First-principles data

Calculations on an O atom (bonded to 2 Ga and 1 Zn at 1.82 to 1.98 Å) (the higher in coupling of 2 such) in amorphous indium gallium zinc oxide with an atomic ratio of In:Ga:Zn = 1:4:1 (quenched, defect-free, sample ID 3) with r²SCAN with semicore states (remark: such values missed their lab check; a learned potential made the glass) yield a C_Q (e²qQ/h) of ¹⁷O of 5.47 MHz. Calculations on an O atom (bonded to 1 In and 2 Ga; to 2 In and 2 Ga without the defect; 2.47 Å from the defect) at interstitial H (charge -1; as a hydroxyl; nearest metals Ga at 2.3 Å, Ga at 2.5 Å, Ga at 2.5 Å, Ga at 2.6 Å and In at 3.0 Å) in a-InGaO (In:Ga = 1:2) with r2SCAN meta-GGA (remark: such values missed their lab check; a learned potential made the glass; metals trap two of the electrons, and in HSE06 such forms are almost never as stable as charge +1; includes a lasting rearrangement of the glass) yield a C_Q (e²qQ/h) of ¹⁷O of 4.12 MHz and a quadrupole asymmetry parameter η of 0.78. Calculations on an O atom (bonded to 3 In; to 4 In without the defect; 1.76 Å from the defect) at an O vacancy (charge +2; the missing O was bonded to 4 In and 1 Zn; nearest metals Zn at 2.3 Å, In at 2.4 Å, In at 2.4 Å, In at 2.5 Å and In at 2.8 Å) in amorphous In-Zn oxide (In:Zn = 2:1) with HSE06 on r²SCAN geometries (remark: such values missed their lab check; a learned potential made the glass; includes a lasting rearrangement of the glass) yield a C_Q (e²qQ/h) of ¹⁷O of 4.17 MHz. With HSE06 on r²SCAN geometries, we obtain for an O atom (bonded to 3 Ga; 2.75 Å from the defect) at interstitial H (charge -1; as H on metal; nearest metals Ga at 1.5 Å, Ga at 2.2 Å, Ga at 2.6 Å, Ga at 3.2 Å and Ga at 3.3 Å) in a-InGaO (In:Ga = 1:5) (remark: such values missed their lab check; a learned potential made the glass; usually not the lowest form at this charge) a C_Q (e²qQ/h) of ¹⁷O of 2.99 MHz. With r2SCAN meta-GGA, we obtain for an O atom (bonded to 2 Ga and 1 Zn; 3.40 Å from the defect) at an O vacancy holding two H (charge +2; as one H on metal and a hydroxyl; the missing O was bonded to 3 Ga; nearest metals Ga at 1.9 Å, Ga at 2.0 Å, Ga at 2.1 Å, Zn at 3.0 Å and Ga at 3.1 Å) in a-GaZnO (Ga:Zn = 5:1) (remark: such values missed their lab check; a learned potential made the glass; the sign means little, as η is near 1) a C_Q (e²qQ/h) of ¹⁷O of 4.01 MHz and a quadrupole asymmetry parameter η of 0.92. With HSE06 on r²SCAN geometries, we obtain for an O atom (bonded to 4 In; 2.90 Å from the defect) at interstitial H (charge -1; as a hydroxyl; nearest metals In at 2.5 Å, In at 2.6 Å, In at 2.8 Å, In at 2.9 Å and In at 3.0 Å) in In$_2$O$_3$ (amorphous) (remark: such values missed their lab check; a learned potential made the glass; it may ionize in a larger cell; metals trap two of the electrons, and in HSE06 such forms are almost never as stable as charge +1; includes a lasting rearrangement of the glass; the sign means little, as η is near 1) a C_Q (e²qQ/h) of ¹⁷O of -1.96 MHz. With r2SCAN meta-GGA, we obtain for an O atom (bonded to 1 In and 3 Zn; 2.96 Å from the defect) at an O vacancy holding one H (charge -1; as H on metal; the missing O was bonded to 1 In and 2 Zn; nearest metals Zn at 1.7 Å, Zn at 1.9 Å, In at 2.1 Å, Zn at 3.3 Å and Zn at 3.5 Å) in a-InZnO (In:Zn = 1:1) (remark: such values missed their lab check; a learned potential made the glass; it may ionize in a larger cell; metals trap two of the electrons, and in HSE06 such forms are almost never as stable as charge +1) a C_Q (e²qQ/h) of ¹⁷O of -2.23 MHz and a quadrupole asymmetry parameter η of 0.61. With HSE06 on r²SCAN geometries, we obtain for an O atom (bonded to 3 In; 3.31 Å from the defect) at an O vacancy with one H 2.4 Å away (charge -1; as H on metal; the missing O was bonded to 1 In, 1 Ga and 2 Zn; the metals nearest to the vacant site are Zn at 1.5 Å, Zn at 1.6 Å, In at 2.0 Å, Ga at 3.0 Å and Ga at 3.6 Å) in amorphous indium gallium zinc oxide with an atomic ratio of In:Ga:Zn = 1:1:2 (remark: such values missed their lab check; a learned potential made the glass; it may ionize in a larger cell; metals trap two of the electrons, and in HSE06 such forms are almost never as stable as charge +1; includes a lasting rearrangement of the glass) a C_Q (e²qQ/h) of ¹⁷O of 3.67 MHz.